## amorphous InGaZnO4 of low density (4.75 g/cm³), Zn atom (bonded to 4 O; 3.58 Å from the defect) (the higher in coupling of 2 such) at interstitial H (charge -1; as H on metal; nearest metals Ga at 1.7 Å, In at 2.0 Å, In at 2.4 Å, In at 3.2 Å and Ga at 3.4 Å)
r2SCAN meta-GGA results
remark: such values missed their lab check; a learned potential made the glass; usually not the lowest form at this charge
QCC C_Q for Zn-67: 23.3 MHz
η (EFG): 0.47